Computed values

| Crystal | Space group | Functional | Valence spin splitting [meV] | Valence spin splitting coefficient α [eV Å] | Conduction spin splitting [meV] | Conduction spin splitting coefficient α [eV Å] |
|---|---|---|---|---|---|---|
| Cs<sub>2</sub>Zn<sub>2</sub>S<sub>3</sub> (cesium zinc sulfide) | C2/m | r²SCAN with spin–orbit coupling | 0.00 | 0.00 | 0.00 | 0.00 |
| C<sub>10</sub>H<sub>9</sub>N<sub>3</sub>O<sub>2</sub> | P-1 | r²SCAN with spin–orbit coupling | 0.00 | 0.00 | 0.00 | 0.00 |
| SrPbCl<sub>4</sub> (strontium lead chloride) | I4<sub>1</sub>/amd | r²SCAN with spin–orbit coupling | 0.00 | 0.00 | 0.00 | 0.00 |
| Ba<sub>3</sub>WP<sub>4</sub> (barium tungsten phosphide) | Pbca | r²SCAN with spin–orbit coupling | 0.00 | 0.00 | 0.00 | 0.00 |
| C<sub>17</sub>H<sub>12</sub>ClN<sub>3</sub>O<sub>5</sub> | P-1 | r²SCAN with spin–orbit coupling | 0.00 | 0.00 | 0.00 | 0.00 |
| C<sub>15</sub>H<sub>10</sub>N<sub>2</sub>S | P-1 | r²SCAN with spin–orbit coupling | 0.00 | 0.00 | 0.00 | 0.00 |
| KScBr4 | C2/c | r²SCAN with spin–orbit coupling | 0.00 | 0.00 | 0.00 | 0.00 |
| CsLa<sub>3</sub>CBr<sub>6</sub> | C2/m | r²SCAN with spin–orbit coupling | 0.00 | 0.00 | 0.00 | 0.00 |